When a Mo interstitial defect in Si-I (charge +1, spin 1/2, about C3v symmetry, nucleus: Si with 4 Si at 2.35 to 2.46 Å and 1 Mo at 2.72 Å, 2.72 Å from the atom with the most spin, mean of 3 alike) is calculated with HSE06 hybrid DFT (remark: sensitive to the k-mesh; the isotropic part lacks core polarization), the Si-29 contact hyperfine constant is -9.97 MHz and the A_dip(²⁹Si) (A∥ = A_iso + 2A_dip) is -9.93 MHz.
When a F substitutional on C in 4H-SiC (4H polytype, charge +2, spin 1/2, on the quasi-cubic site of C, about Cs symmetry, nucleus: Si with 4 C at 1.87 to 1.91 Å, 2.88 Å from the atom with the most spin, mean of 2 alike) is calculated with DD-PBE0 on HSE06 geometries (remark: this charge is never the stable one; rough, as it's sensitive to the k-mesh; the isotropic part lacks core polarization), the Si-29 contact hyperfine constant is -29.4 MHz and the A_dip(²⁹Si) (A∥ = A_iso + 2A_dip) is -1.23 MHz.